Simulation summary

Q: What does r²SCAN+rVV10 give for La/Ta co-doped orthorhombic Pbcn HfO2 with 6.25% La and 6.25% Ta on the cation sites (relaxed lattice parameters and positions (zero stress), one Hf28La2Ta2O64 SQS, no configurational averaging) (remark: not checked against measurements)?
A: The ΔE vs. Pca2_1 is 48.2 meV per formula unit.

Task: estimate the r2SCAN meta-GGA result for an O atom (bonded to 2 Ga and 1 Zn at 1.83 to 1.99 Å) in InGaZnO4 (amorphous) (undefected host, quenched structure no. 5) (remark: such values missed their lab check; a learned potential made the glass; the sign means little, as η is near 1).
Answer: C_Q(¹⁷O) -5.67 MHz and electric-field-gradient (EFG) asymmetry η 0.97

Task: estimate the optB88-vdW//r²SCAN+rVV10 result for the reaction AsH3 → AsH2* + H* (opening one of the surface's Si-Ge bonds) on Si0.5Ge0.5(100)-(2×1), with one H on each dimer atom (1.22 nm² cell) (remark: not checked against measurements; one random arrangement of the alloy).
Answer: energy of the adsorbed products relative to the separated reactants -0.53 eV

Q: What does r²SCAN+rVV10 give for GaEt3 adsorbed on bare monoclinic HfO2(-111) (molecular adsorption, coverage 0.76 nm⁻²)?
A: The shortest bond length between an C atom of the adsorbate and an Hf atom of the surface is 2.78 Å, the shortest bond length between an H atom of the adsorbate and an Hf atom of the surface is 2.35 Å, the shortest bond length between an Ga atom of the adsorbate and an O atom of the surface is 1.94 Å and the largest Ga-C bond length change upon adsorption is 0.105 Å.

Task: estimate the rev-vdW-DF2 result for Al_5 on single-layer WSe2 (not reacted with the substrate) (remark: the same calculation in r2SCAN+rVV10 missed its lab check).
Answer: energy of the heaped or upright form less the flat-lying form -0.16 eV

Q: What does PBE0-D3(BJ)//ωB97X-D3(BJ) give for the gas-phase ion-pair formation e⁻ + GaCl2(NEt2) → GaCl2⁻ + NEt2⁺ (rearranged) + e⁻ (remark: not checked against measurements)?
A: The thermochemical onset at 0 K is 5.17 eV.

Q: What does rev-vdW-DF2 give for Pt_Si in TaSi2(10-12) (Si termination, depth 0.4 Å)?
A: The Pt z-coordinate relative to the top atoms of the clean slab (positive towards vacuum) is -0.23 Å, the Δr(Pt) relative to the lattice site is 0.17 Å, the nearest Pt–Si separation is 2.57 Å, the nearest Pt–Ta separation is 2.67 Å, the QTAIM charge of Pt is -0.95 e and the maximum atomic displacement d_max in the host is 0.05 Å.

Task: estimate the r2SCAN meta-GGA result for an In atom (bonded to 4 O and 2 H; to 5 O without the defect; 1.84 Å from the defect) at an O vacancy holding two H (charge 0; as two H on metals; the missing O was bonded to 1 In, 1 Ga and 2 Zn; nearest metals In at 1.9 Å, Ga at 2.0 Å, Zn at 2.1 Å, Zn at 2.2 Å and Zn at 3.6 Å) in amorphous mixed oxide of indium, gallium and zinc in the atomic proportions 2:1:1 (remark: not checked against measurements; a learned potential made the glass; with the core hole its sign may differ).
Answer: In 1s binding energy shift without final-state effects, relative to the In average in the defect-free film 0.22 eV and change in the atom's initial-state In 1s binding energy on introducing the defect 0.20 eV

Q: What does LAK on r²SCAN geometries give for InAs (F-43m) at a substitutional S doping level of 2.8×10²⁰ cm⁻³ (As-site dopant fraction x = 1.56%) (periodically repeated neutral impurity, at the pure host's r2SCAN+rVV10 lattice constants, SOC not included) (remark: not checked against measurements)?
A: The free electrons per dopant is 1.

Q: What does r²SCAN+rVV10//PBE0-D3(BJ) give for the gas-phase reaction Al(N(CH3)2)2(acac) → Al(N(CH3)2)(CH3N)(acac) + CH3 (acac: acetylacetonate) (remark: not checked against measurements)?
A: The enthalpy of reaction at 298 K is 329.6 kJ/mol.

Task: estimate the DFT (PBEsol) result for a tin-for-nickel substitution (Sn(Ni)) in orthorhombic nickel monosilicide in Pnma, No. 62 (remark: not checked against measurements).
Answer: formation energy above that of the most favorable Sn site, at the Ni-rich extreme where the formation energy of a native defect falls to zero 4.37 eV, formation energy above that of the most favorable Sn site, at the Si-rich extreme where the formation energy of a native defect falls to zero 0.24 eV and relative formation energy of Sn (most stable site = 0) at chemical potentials midway between the two limits 2.31 eV

Task: estimate the r²SCAN+rVV10 result for the reaction PH3(g) + H* → PH2* + H2(g) (exchange with a surface group; the two bonds swap partners) at a surface Si atom on H-terminated Si(001)-(2×1) under −3.0% biaxial strain (in-plane supercell area 2.22 nm²).
Answer: zero-point energy correction to the activation energy from the adsorbed state -0.09 eV, change in the transition-state energy on including ZPE, versus separated reactants -0.04 eV, ZPE(adsorbed state before reaction) − ZPE(separated reactants) 0.05 eV and ZPE contribution to the overall reaction energy, with reactants and products both at infinite separation -0.10 eV

Q: What does r2SCAN meta-GGA give for a silicon vacancy next to a lithium interstitial defect (V(Si)–Li(i)) in α-quartz silica in P3_221, No. 154 (charge-state-specific ground-state geometry) (remark: the supercell may bias an open shell's anisotropy; not checked against measurements)?
A: The lowest principal elastic dipole moment at charge -2 and EF = Ev (positive sign: defect expands the lattice) is -6.8 eV, the intermediate principal value of the force dipole tensor (elastic dipole, positive for dilation of the crystal) in the -2 charge state, EF at the valence band top is 3.6 eV and the elastic dipole tensor, max. principal value (q = -2, EF at VBM, > 0 for expansion) is 9.1 eV.

Q: What does r²SCAN+rVV10 give for one iridium atom on an unsupported 1H-phase MoSe2 monolayer with one selenium vacancy on the upper side (remark: not checked against measurements; from below, a trap on the path costs more to leave)?
A: The energy barrier for penetration through the sheet from above, measured from the landing site is 3.16 eV and the crossing barrier from the lower face to the upper face, with the landed adatom as initial state is 0.41 eV.

Task: estimate the r2SCAN meta-GGA result for zinc at the (11-24)[1-100] symmetric tilt grain boundary in hcp ruthenium (0.65 nm² per solute atom) (remark: not checked against measurements; the host has moments that may be an artifact).
Answer: surface binding energy of the solute relative to a substitutional site in bulk Ru, negative for binding, at the most stable site on either fracture surface -1.89 eV

Q: What does r²SCAN-D4/SMD//B3LYP-D4 give for Ga-As bond breaking by HCl(aq) in GaAs modeled as a Ga(OH)2(H2O)-AsH2 cluster (direct mechanism with no adduct intermediate, 3 additional explicit waters, preformed etchant complex at 1 mol/L) (remark: this method missed its lab check; includes the metal's uptake of water; the metal may hold too few waters)?
A: The relative Gibbs energy of the pre-reactive complex (25 °C, separated reactants as zero) is -29.7 kJ/mol, the G(TS1) − G(separated reactants) for H transfer at 25 °C is 22.1 kJ/mol, the ΔG(separated reactants → intermediate) at 25 °C (bond intact, no new groups on the metal other than aqua ligands) is 5.1 kJ/mol, the Gibbs energy of the second transition state relative to the separated reactants (Ga-Cl forms and Ga-As breaks, 25 °C) is 9.7 kJ/mol and the ΔG of the product complex vs. separated reactants (25 °C) is -37.1 kJ/mol.

Q: What does r²SCAN+rVV10//rev-vdW-DF2 give for Mo((CH3)3CN)2(HN(CH3)2)(N(CH3)2)(NH) adsorbed on Mo/N-terminated β-Mo2N(001) (remark: the same calculation in rev-vdW-DF2 missed its lab check)?
A: The formation energy ΔEf with respect to solid molybdenum and gaseous CH4, NH3 and H2 is 6.00 eV.

Task: estimate the HSE06-D3(BJ)//r²SCAN+rVV10 result for the reaction AlI* + F* + HI(g) → AlI2* + HF(g) at the added Al atom (originally bonded to 5 F) on α-AlF3(01-12) with one added AlF3 unit (1.92 nm² cell) (remark: not checked against measurements; a state may be metastable).
Answer: reaction energy of the ligand uptake step 0.40 eV

Task: estimate the transition-state theory on rev-vdW-DF2//r²SCAN+rVV10 result for the reaction MoF6 → MoF5* + F* at a full inhibitor layer of butylphosphonic acid (bound by BuPO3H2 + OH* → PC4H10O3* + H2O; 5.4 per nm²) on amorphous Al2O3 surface with an OH density of 7.2 nm⁻² (surface cell area 1.11 nm², p = 10 Pa) (remark: not checked against measurements; from a constrained structure, not a true saddle; one patch of a glass that a learned potential made; the reference layer relaxed to a lower form; the slab has a lower form; with estimated vibrations).
Answer: log10[k(400 °C)/s⁻¹] for the adsorbed precursor state reacting -34.8

Task: estimate the LDA on r²SCAN+rVV10 geometries result for a shorted capacitor of tetragonal (P4mm) KNbO3 (001) between TiC(001) electrodes (17 cation planes thick, ending in NbO2, rock-salt TiC strained to fit the film, abrupt single-domain model) (remark: not checked against measurements; the electrode is strained by up to 8.1%; sensitive to the k-mesh; carriers spilled into the film in r2SCAN+rVV10, so barriers and fields reflect a pinned band edge, not the interface).
Answer: out-of-plane electric field E_film (negative if opposed to the polarization P) -0.9 MV/cm

Task: estimate the a collision-limit estimate on PBE0-D3(BJ) with Lindemann falloff result for the gas-phase reaction AlBrI2 → AlBrI + I (remark: not checked against measurements).
Answer: log10 of the upper-bound rate coefficient in s⁻¹ (300 °C, 100 Pa N2 buffer gas) -15.5

Task: estimate the HSE06 + Boltzmann transport with a constant mean free path result for orthorhombic Re2P (rhenium phosphide) in Pnma, No. 62 (r2SCAN-relaxed structure, b < a < c) (remark: the same calculation in r2SCAN missed its lab check).
Answer: 1/(e·abs(mean RH)) at 295 K 6.99 ×10²² cm⁻³ and ratio of Hall mobility to mean free path (in nm) at 295 K 0.658 cm2/V·s

Q: What does optB88-vdW//rev-vdW-DF2 give for Mo(cyclo[C(CHCH3)CHCHCHCHCH])(PhEt) adsorbed on Mo(110) precovered with 4.6 CN per nm² (1.75 nm² cell, PhEt: ethylbenzene) (remark: the same calculation in rev-vdW-DF2 missed its lab check on clean surfaces)?
A: The formation energy E_f with respect to solid molybdenum and gaseous CH4 and H2 is 14.62 eV.

Q: What does HSE06 hybrid DFT give for interstitial N in AlSb in F-43m (remark: a lower state may be missing; a charge may not be stable; this method missed its lab check)?
A: The highest stable charge state is 1 e.

Q: What does r²SCAN+rVV10 give for wurtzite Ga0.75Sc0.25N doped with 8.33% La on the cation sites (cell and ions relaxed to zero stress, one Ga32Sc12La4N48 SQS cell, single ferroelectric domain) (remark: not checked against measurements)?
A: The elastic stiffness constant C11 is 250 GPa, the elastic stiffness constant C12 is 137 GPa, the elastic stiffness constant C13 is 112 GPa, the elastic stiffness constant C33 is 225 GPa and the elastic stiffness constant C44 is 65 GPa.

Task: estimate the RPBE on r²SCAN geometries result for Ir interstitial in a-W4N (geometry-optimized from the largest cavities, site average) (remark: not checked against measurements; a learned potential made the glass).
Answer: dissolution energy relative to bulk Ir 0.07 eV

Task: estimate the optB88-vdW//rev-vdW-DF2 result for C2H6(a) → C2H5(a) + H(a) on Al3Sc(111)-Al/Sc (remark: the same calculation in rev-vdW-DF2 missed its lab check).
Answer: barrier height from the adsorbed reactant to the transition state 1.38 eV and transition-state level on the energy profile, with the gas-phase reactant as zero 1.05 eV

Q: What does harmonic transition-state theory on rev-vdW-DF2 give for the splitting of adsorbed Ta(NH3)F into adsorbed Ta(NH2)F and one hydrogen adatom on the nitrogen-terminated (10-11) plane of epsilon-phase TaN (remark: this method missed its lab check on barriers)?
A: The log10 of the rate constant of the forward reaction in s⁻¹ at 200 °C is 8.0, the log10 of the rate constant of the forward reaction in s⁻¹ at 300 °C is 8.7, the log10 of the rate constant of the forward reaction in s⁻¹ at 400 °C is 9.3 and the log10 of the reverse rate coefficient in s⁻¹ per surface site at 300 °C, for unit coverages of the reacting species is -5.2.

Task: estimate the transition-state theory on HSE06-D3(BJ)//r²SCAN+rVV10 result for the reaction O-H* + Ru(EtCp)2 → O-Ru(EtCp)* + EtCpH (Ru(EtCp)2 = bis(ethylcyclopentadienyl)ruthenium) at a full inhibitor layer of bis(dimethylamino)dimethylsilane (bound by SiMe2(NMe2)2 + H* → SiC4H12N* + C2H7N; 2.0 per nm²), less one molecule per cell, on β-Si3N4(0001) with mixed OH/NH termination (6.0 and 6.0 groups per nm², respectively) (surface cell area 1.50 nm², p = 10 Pa) (remark: not checked against measurements; from a constrained structure, not a true saddle; the slab has a lower form; with estimated vibrations).
Answer: common logarithm of the net per-site reaction rate in s⁻¹ at 150 °C, competition from other reactions ignored -16.2, common logarithm of the net per-site reaction rate in s⁻¹ at 250 °C, competition from other reactions ignored -12.1 and common logarithm of the net per-site reaction rate in s⁻¹ at 350 °C, competition from other reactions ignored -9.3

Task: estimate the r²SCAN+rVV10 result for a surface In atom (bonded to 3 P, and to Br of the adsorbate; 0.2 Å below the adsorbate-free surface's top heavy atom) beside reacted HBr (split into Br (on In) and H (on P)) on clean (110)-oriented InP surface (surface coverage 0.68 nm⁻²) (remark: other products may be lower).
Answer: shortest In-P bond distance 2.55 Å, distance from In to its farthest bonded P neighbor 2.59 Å and substrate–adsorbate bond distance d(In–Br) 2.57 Å

Task: estimate the PBEsol on rescaled r²SCAN geometries result for a free-standing [100] nanowire (d = 1.01 nm) of tetragonal tantalum arsenide in I4_1md, No. 109 (16-atom Ta8As8 repeat unit, axial transport at 300 K) (remark: not checked against measurements; partly reconstructed from the ideal cut).
Answer: ballistic electrical conductance for a chemical potential shift of -0.2 eV 3.38 G₀, ballistic electrical conductance for a chemical potential shift of -0.1 eV 2.57 G₀, ballistic electrical conductance for a chemical potential shift of +0.1 eV 2.79 G₀ and ballistic electrical conductance for a chemical potential shift of +0.2 eV 3.66 G₀

Q: What does ωB97X-D3(BJ) give for the gas-phase proton-transfer reaction AlH(CH3)2 + N2H4 → AlH(NH2NH)(CH3) + CH4?
A: The activation entropy ΔS‡ at 298 K and 1 bar for the singlet pathway from isolated reactants is -167.2 J/(mol K) and the vibrational zero-point component of Δ‡H on the singlet PES referenced to the separated reactants is -2.7 kJ/mol.